When unstrained AgCl (Fm-3m) is measured, the band gap is 3.2 eV (298 K). With GW (G₀W₀@PBE), we obtain for rock salt silver monochloride (-3% biaxial strain in the (111) plane, other dimensions held) a calculated Eg of 2.3 eV.

Calculations on AgBi2LiO6 (R3) with MACE-MPA-0 (machine-learned potential) yield a cell volume per atom of 14 Å3/atom.

With PBE+D3(BJ), we obtain for Cu4OS (P-43m) (-2% uniaxial strain along [111]) a cell volume per atom of 16 Å3/atom.

With GGA-PBEsol, we obtain for SrAg4PSb (R3m) (-3% biaxial strain in the (0001) plane, other dimensions held) a mean NN distance of 2.691 angstrom, a minimum first-shell distance around Sr of 3.090 angstrom and a largest Sr–ligand distance in the first coordination shell of 3.815 angstrom.